Computed values

Crystal; Space group; System; Functional; Remark; Result
diamond cubic Si; Fd-3m; Cd at an interstitial site (Cd_i), lowest-energy configuration for each charge state; DD-r2SCAN; -; elastic dipole P at charge +2, Fermi level at the valence band maximum, with P_ij = P δ_ij (positive for expansion of the host) 11.9 eV
fluorinated monoclinic HfO2(-111), with 18.3 F per nm²; -; reaction Hf* + F* + SiH4(g) → HfH* + SiH3F(g) at a top Hf atom (originally bonded to already come out onto the surface, 6.3 Å from its site, and has 6 F), in a rebuilt form of the surface, 1.31 nm² cell; r2SCAN+rVV10; "not checked against measurements; the surface has many rebuilt forms, and lower ones may exist; the surface is metastable, as it has a lower form"; ΔE of ligand uptake 1.11 eV
AlMe3 adsorbed on bare AlN(10-10); -; coverage 1.08 × 10¹⁴ cm⁻², molecular state; rev-vdW-DF2//r2SCAN+rVV10; "not checked against measurements; at best metastable, as a reacted form is lower in r2SCAN+rVV10"; adsorption energy referenced to ½ (AlMe3)2 -2.27 eV
Ru(0001)-(2×2) with 0.25 ML of O in hcp sites; -; "surface Ru atom (bonded to 9 Ru, and to Se of the adsorbate; 1.2 Å below the adsorbate-free surface's top heavy atom) beside intact adsorbed H2Se, adsorbed at an areal density of 0.99/nm²"; PBEsol ΔSCF on r2SCAN+rVV10 geometries; "its lab check passed, but had no case like this; at best metastable, as a reacted form is lower"; "Ru 3d5/2 binding energy (referenced to the Fermi level, calibrated to one measured line) 279.67 eV; Ru 3d5/2 BE shift from the substrate signal -0.32 eV"
palladium cluster (n = 6) on a bare GaN(10-10) substrate; -; unreacted with the surface; HSE06+D3(BJ)//r2SCAN+rVV10; "the same calculation in r2SCAN+rVV10 missed its lab check; a larger cell may hold a lower, longer shape"; energy of the heaped or upright form less the flat-lying form 0.13 eV
single Ta atom on freestanding pristine monolayer InSe; -; -; rev-vdW-DF2 on r2SCAN+rVV10 geometries; "the same calculation in r2SCAN+rVV10 missed its lab check; the atom pulls one of the sheet's from its place; a lower state that displaces an atom of the sheet isn't counted"; binding strength at the deepest site, measured from the isolated atom (positive if bound) 4.87 eV
Hf2Si; I4/mcm; Hf on Si's site; r2SCAN + dilute-defect thermodynamics; not checked against measurements; low-temperature effective formation energy at exact stoichiometry 3.94 eV
Mo_2 on clean distorted-cubic TaN(100); -; minimum-energy configuration found, non-reacted with the surface; DFT (PBEsol); "the same calculation in r2SCAN+rVV10 missed its lab check; rests on an intact structure that is metastable against reacting with the surface; a soft, vacancy-free slab, unlike the real crystal"; "E_b/n relative to isolated adatoms (positive = attractive) 0.89 eV; detachment energy of one atom to an isolated adatom 1.78 eV; ΔE per atom relative to bulk metal 2.33 eV; E_bind per atom, free-atom reference (positive = stable) 4.79 eV"
free pair of neutral yttrium and indium atoms; -; lowest-lying state found, measured from the free-atom dissociation limit; scalar-relativistic r2SCAN; not checked against measurements; "energy relative to the separated atoms at R = 1.3 Å 67.95 eV; energy relative to the separated atoms at R = 1.4 Å 46.77 eV; energy relative to the separated atoms at R = 1.5 Å 32.20 eV; energy relative to the separated atoms at R = 1.6 Å 22.14 eV; energy relative to the separated atoms at R = 1.8 Å 10.37 eV; energy relative to the separated atoms at R = 2 Å 4.440 eV"
reaction SiH2ClBr(g) + e⁻ → SiHClBr(g) + H⁻(g); -; -; ωB97M-V//ωB97X-D3(BJ); not checked against measurements; reaction threshold energy from thermochemistry at 0 K 3.10 eV
4H-SiC; P63mc; Cl on C's site next to a vacancy of Si, 4H polytype, charge +2, spin 3/2, on the hexagonal site of Si and the quasi-cubic site of C, about Cs symmetry, nucleus: Si with 4 C at 1.85 to 1.89 Å, 1.85 Å from the atom with the most spin, mean of 2 alike; r2SCAN on HSE06 geometries; "a state with opposed spins is lower; the ground state is unsure"; site spin magnetisation (Voronoi-cell integration) 0.006 electrons
amorphous SiO2 with 4.1 OH/nm²; -; "reaction O-H* + HfCl4 → O-HfCl3* + HCl at a full inhibitor layer of (dimethylamino)trimethylsilane (bound by SiMe3(NMe2) + H* → SiC3H9* + C2H7N; 2.8 per nm²), less one molecule per cell,, 1.45 nm² surface unit cell, gas-phase pressure of 10 Pa"; transition-state theory on optB88-vdW//r2SCAN+rVV10; "not checked against measurements; one patch of a glass that a learned potential made; the slab has a lower form; with estimated vibrations"; "log10 of the net turnover frequency in s⁻¹ at 150 °C, neglecting competing reactions 3.8; log10 of the net turnover frequency in s⁻¹ at 250 °C, neglecting competing reactions 3.1; log10 of the net turnover frequency in s⁻¹ at 350 °C, neglecting competing reactions 2.6"
formation of [Si(OH)3(OBH3)]⁻ and H2O from [Si(OH)3(BH3)]⁻ and H2O2 in aqueous solution; -; 1 mol dm⁻³ in pure water, undissociated forms, no explicit solvent; PBE0-D3(BJ)/SMD//B3LYP-D4; checked against only a few measurements; reaction free energy at 25 °C -467.8 kJ mol⁻¹
free pair of neutral yttrium and zirconium atoms; -; spin treatment: unrestricted, state: lowest found; scalar-relativistic r2SCAN; -; net unpaired electron count at an internuclear distance of 2.2 Å 1
Si adatom on the Si-terminated (110) surface of B20 RhSi; -; bulk-truncated surface, most stable termination; DFT (PBEsol); not checked against measurements; effective formation energy, measured from the perfectly stoichiometric bulk crystal at 300 °C 0.79 eV
calcium and molybdenum co-doped ZrO2, monoclinic P21/c polymorph, 3.12% and 3.12% of cation sites respectively; -; unstressed, disorder represented by a single Zr30CaMoO64 quasirandom cell; DFT (r2SCAN); not checked against measurements; computed E_gap (counting any defect levels) 2.05 eV
InGaZnO4 in a low-density amorphous state at 5.53 g/cm³; -; O atom (bonded to 3 In and 1 Ga at 1.81 to 2.38 Å), quenched, defect-free, sample ID 3; DFT (r2SCAN); "such values missed their lab check; a learned potential made the glass"; "C_Q(¹⁷O) -3.73 MHz; asymmetry η_Q of the quadrupole coupling tensor 0.38"
Heusler LuCu2In; Fm-3m; -; LAK; not checked against measurements; ρ₀λ product (constant mean free path approximation) 14.2 ×10⁻¹⁶ Ω m²
CO/chlorinated rutile-TiO2(110) (Cl_t 2.6 nm⁻², Cl_br 2.6 nm⁻²); -; coverage 0.87 × 10¹⁴ cm⁻², molecular state; r2SCAN+rVV10; -; "shortest bond from adsorbate C to surface Ti 2.44 Å; largest change in C-O bond length on adsorption -0.004 Å"
F on O's site in amorphous In-Ga oxide (In:Ga = 3:1); -; charge +1, as a fluoride ion, with F bonded to Ga at 2.12 Å, In at 2.20 Å, In at 2.41 Å, In at 2.44 Å; DFT (r2SCAN); a learned potential made the glass; "largest harmonic vibrational wavenumber with only the defect atoms free to move 367 cm^-1; QTAIM charge of that F atom -0.81 e"
clean Co(0001); -; ordered monolayer of the alcohol C4H10O (R-OH → RO* + ½ H2, R = butyl), surface density 5.44 molecules per nm², 2 in each cell; rev-vdW-DF2; "not checked against measurements; uncertain by about 0.2 μB"; FM slab spin moment difference, coated minus uncoated 0.1 μB per molecule
cubic (B1) GaN with 4.17% cation-site Zn and 4.17% anion-site O substitution; -; unstressed, disorder represented by a single Ga46Zn2N46O2 quasirandom cell; r2SCAN+rVV10; -; "effective coordination number of gallium 6.0; average bond length of Ga 2.103 Å; effective coordination number of zinc 6.0; average bond length of Zn 2.169 Å; effective coordination number of nitrogen 6.0; average bond length of N 2.103 Å"
Al atom inserted into amorphous Hf41Si11N48; -; initially placed in the largest voids and relaxed, averaged over sites; PBEsol on r2SCAN geometries; "not checked against measurements; a learned potential made the glass"; incorporation energy with respect to bulk Al 0.26 eV
S substituting for Ni at the coincidence interface of NiAl(110) with two sheets of graphene; -; substituting on the most open Ni site, one solute atom per 1.04 nm², matched at 9:20 surface cells, rotated by 30°, graphene strained by 0.8% and -1.2%; r2SCAN+rVV10; "not checked against measurements; an idealized interface, with no sites tried inside the graphene; the solute relaxes over 1 Å off that site"; segregation energy from substitutional solution in the NiAl bulk (negative when the solute is bound) -3.09 eV
addition of H2O to aqueous [Si(C2H4NO2)(OH)3] with loss of H⁺ to form [Si(C2H4NO2)(OH)4]⁻; -; ligand, in any protonation state: glycinate; ωB97M-V/SMD//B3LYP-D4 with 12 explicit outer waters; "this method missed its lab check; the method's mean absolute error on like measurements is 1.6 log units"; "pKa (25 °C) 8.2; Δ_rG° at 25 °C 46.7 kJ mol⁻¹"
Mo2N; I41/amd; -; DFT (r2SCAN); "not checked against measurements; the lattice has imaginary phonons at 295 K in one or more functionals"; "ballistic-limit conductance per cross-sectional area, current crossing the (001) plane 0.854 ×10¹⁵ S/m²; ballistic-limit conductance per cross-sectional area, current crossing the (100) plane 0.932 ×10¹⁵ S/m²; ballistic-limit conductance per cross-sectional area, current crossing the (110) plane 0.925 ×10¹⁵ S/m²; ballistic-limit conductance per cross-sectional area, current crossing the (101) plane 0.924 ×10¹⁵ S/m²; ballistic-limit conductance per cross-sectional area, current crossing the (111) plane 0.928 ×10¹⁵ S/m²; orientation-averaged ballistic conductance per unit area 0.918 ×10¹⁵ S/m²"
wurtzite Al0.83Sc0.17N doped with 16.7% La on the cation sites; -; cell and ions relaxed to zero stress, one Al32Sc8La8N48 SQS cell, single ferroelectric domain; r2SCAN+rVV10; not checked against measurements; "C11 231 GPa; C12 134 GPa; C13 112 GPa; C33 233 GPa; C44 64 GPa"
amorphous In-Ga-Zn oxide (In:Ga:Zn = 1:1:4); -; O atom (bonded to 1 Ga and 2 Zn at 1.86 to 1.98 Å), defect-free, quenched sample 1; HSE06 on r2SCAN geometries; "such values missed their lab check; a learned potential made the glass"; C_Q(¹⁷O) 5.40 MHz
B solute atom at the Σ9 (114) symmetric tilt grain boundary about the [1-10] axis in body-centred cubic W; -; area per solute atom of 0.85 nm²; DFT (r2SCAN); only its sign was checked against measurements; "Rice-Wang strengthening energy per solute atom (positive = strengthening, negative = embrittling), solute in its most stable site on either fracture surface 0.38 eV; change in the Griffith work of interfacial separation due to the solute (most stable site on either fracture surface) 0.07 J m⁻²"
clean TiN (100) facet; -; "reaction [C2H6N]* + Ru(EtCp)(dmpd) → dmpd* + [C2H6N]Ru(EtCp)* (Ru(EtCp)(dmpd) = (2,4-dimethylpentadienyl)(ethylcyclopentadienyl)ruthenium) at a full inhibitor layer of bis(dimethylamino)dimethylsilane (bound by SiMe2(NMe2)2 → SiC4H12N* + C2H6N*; 1.1 per nm²), less one molecule per cell,, 1.78 nm² surface unit cell"; r2SCAN+rVV10; "not checked against measurements; a structure isn't fully relaxed; from a constrained structure, not a true saddle; its electronic state is in doubt"; "TS energy relative to separated reactants 2.71 eV; transition-state energy relative to the adsorbed state 3.93 eV"
electron-impact ion-pair formation from gas-phase CF3OCF=CF2 giving CF3OCFCF⁺ and F⁻; -; parent molecule: perfluoro(methyl vinyl ether); ωB97M-V//ωB97X-D3(BJ); "not checked against measurements; a ground state's spin is unsure"; reaction threshold energy from thermochemistry at 0 K 11.62 eV
wurtzite Al0.75Sc0.25N carrying Mg on the cation sublattice at 4.17% site occupancy and O on the anion sublattice at 4.17% site occupancy; -; unstressed, disorder represented by a single Al34Sc12Mg2N46O2 quasirandom cell; r2SCAN+rVV10; the same calculation in HSE06 missed its lab check; computed E_gap (counting any defect levels) 3.57 eV